DFT results

compound	system	method	remark	potential energy relative to the slab at rest and the projectile at infinity [eV]
fluorinated m-HfO$_{2}$(-111) slab with F coverage of 18.3 nm⁻²	one impact of a neutral 50 eV Ar atom, incident along the normal, on a line that passes 1.88 Å from F 1.8 Å above the top and 1.18 Å from F 1.2 Å above the top, slab at 0 K, at the moment of the greatest force on the projectile	RPBE on r²SCAN geometries	not checked against measurements; one trajectory, not a mean	19.83
self-standing graphene sheet	one impact of a neutral 25 eV Ar atom, incident along the normal, aimed at a point 0.1 Å from the middle of the widest gap between the top atoms, on a line that passes 1.32 Å from C at the top and 1.36 Å from C at the top, slab at 0 K, at the moment of the greatest force on the projectile	PBEsol on r²SCAN geometries	not checked against measurements; one trajectory, not a mean	13.65
bare Cu(110)	one impact of a neutral 25 eV Ar atom, incident along the normal, on a line that passes 1.25 Å from Cu at the top and 1.01 Å from Cu 1.1 Å below the top, slab at 0 K, at the moment of the greatest force on the projectile	r²SCAN+rVV10 on r²SCAN geometries	not checked against measurements; one trajectory, not a mean	12.45
Cl/Si$_{0.5}$Ge$_{0.5}$(100)-(2×1) at a coverage of 1 Cl per dimer atom	one impact of a neutral 35 eV Ar atom, incident along the normal, aimed at a point 0.1 Å from the middle of the widest gap between the top atoms, on a line that passes 1.85 Å from Ge 1.2 Å below the top and 0.23 Å from Ge 2.5 Å below the top, slab at 0 K, at the moment of the greatest force on the projectile	DFT (r2SCAN)	not checked against measurements; one trajectory, not a mean	24.25